First-principles data

Within MS-PBEl, a (311)-oriented PaO<sub>2</sub> surface [Fm-3m] (film thickness 8.1 Å) is found to have a work function of 2.74 eV.